Calculated properties

| compound | space group | case | functional | remark | mean atomic volume [Å³/atom] |
|---|---|---|---|---|---|
| PtMn3 | Pm-3m, No. 221 | uud spin arrangement | TM | doubtful | 12.5 |
| In4PdSc5 | P4/mmm, No. 123 | - | PET-OMAD-S (machine-learned potential) | - | 20.8 |
| C5N4 | R3c, No. 161 | 2 GPa | HSE06+D3 | - | 12.9 |
| Sn2NiMgO6 | R3, No. 146 | - | SevenNet-l3i5 (machine-learned potential) | - | 11.6 |
| CuCoAs | P4/nmm, No. 129 | - | DFT-PBEsol | - | 12.8 |
| Cr3Ti3CN5 | P3m1, No. 156 | - | DFT-PBEsol | - | 8.9 |
| AuCuAg12 | Cmmm, No. 65 | - | SevenNet-l3i5 (machine-learned potential) | - | 17.6 |
| Ga2Cu2S3Te | C2, No. 5 | - | DFT-PBEsol | - | 20.2 |
| AlZnTi | P63/mmc, No. 194 | - | DFT (LDA) | - | 14.7 |
| In3PAs2 | Cm, No. 8 | - | DFT-HSE06 | - | 27.5 |
| Al7MgCaSr | P-4m2, No. 115 | - | DFT-PBEsol | - | 21.9 |
| PtSeTe | C2/m, No. 12 | - | vdW-DF3-opt1 | - | 22.9 |